DFT results

Within r2SCAN, spinel Lu2CdSe4 is found to have a ρ_calc of 6.70 g cm⁻³, an energy relative to the most stable decomposition products of -6 meV per atom and an E_coh per atom of 4.56 eV per atom. As measured, it has a density of 6.7 g/cm³ (spinel).
The (011) surface of TiAsTe (Immm) was studied in r2SCAN (remark: on (011), O next to Ti, H to As), where its r2SCAN H2O* dissociation barrier equals 1.26 eV, its r2SCAN activation energy for H2O dissociation from the gas phase equals 0.81 eV and its H2O dissociation TS energy (r2SCAN) equals 0.809 eV.
Within the study of adsorption in HSE06 (starting from r2SCAN's structures), the (100) surface of cubic perovskite BaNbO3 (#221) (slab: large) (remark: on one of two sides that nearly tie) is found to have a hybrid-DFT (HSE06) adsorption energy for *H of -0.406 eV.
Within r2SCAN, the (103) surface of LaNiCuSn2 (P4/nmm) (no spin) is found to have a surface energy of 1.12 J m⁻².
Within r2SCAN+rVV10, a Cd_{i} center in HgCd4S5 (#160) (remark: with one Hg atom pushed out of its site) is found to have a V(host + one Cd atom) − V(host) of 28.9 Å³.
The (10-11) surface of CaAs (#189) was studied in r2SCAN+rVV10, where its surface energy equals 0.96 J m⁻².
Within HSE06, Sr6NbO8 (#225) is found to have a calculated Eg (direct) of 1.41 eV, a ρ_calc of 4.83 g cm⁻³ and an energy relative to the most stable decomposition products of 51 meV per atom.
Within r2SCAN, the (101) surface of PdGe2 (#58) is found to have a workfunction of 4.64 eV.
MgV2Ru3 (P-3m1) was studied in r2SCAN+rVV10, where its formation energy equals -0.32 eV per atom.
Sr15Cu8Ir8SbO48 (#1) was studied in r2SCAN+U, where its B0 equals 133 GPa.
Within r2SCAN, the (10-14) surface of double perovskite La2MgGeO6 is found to have a surface energy of 1.22 J m⁻².
Within r2SCAN, ScZrSn (#129) is found to have a weighted surface energy γ̄ (Wulff shape) of 1.31 J m⁻², a degree of flatness of the equilibrium particle shape of 1.017, an elongation of the equilibrium crystal habit of 1, a sphericity of the Wulff shape of 0.91 and a formation energy ΔEf for a 5 nm crystallite of -0.306 eV per atom.